Calculated properties

Calculations on Pt$_3$TeS$_3$Se$_2$ in P3m1, No. 156 with optB88-vdW yield a density of states N(E) averaged over approximately E$_F$ ± 0.2 eV of 0.173 states/eV per atom.
With PBEsol, we obtain for WSi in P4/nmm, No. 129 a density of states N(E) averaged over approximately E$_F$ ± 0.2 eV of 0.234 states/eV per atom, a Fermi-surface average of v$_F$ of 5.053 10⁵ m/s, a Voigt–Reuss–Hill shear modulus of 171.7 GPa, a VRH Young's modulus of 421.0 GPa, a single-crystal elastic constant C11 of 395.9 GPa and a single-crystal elastic constant C12 of 181.5 GPa.
Calculations on Nb$_5$VMo$_2$ in C2, No. 5 (uniaxial ε_[100] = -4.5%, ε$_⊥$ = 0) with rVV10 yield a density of states N(E) averaged over approximately E$_F$ ± 0.2 eV of 0.939 states/eV per atom.
Calculations on BaScO$_3$ in Pm$\bar{3}$m, No. 221 with r2SCAN yield a density of states N(E) averaged over approximately E$_F$ ± 0.2 eV of 1.080 states/eV per atom, a directionally averaged bare plasma frequency of 2.777 eV and an orientationally averaged ρλ figure of merit of 13.34 10⁻¹⁶ Ω m².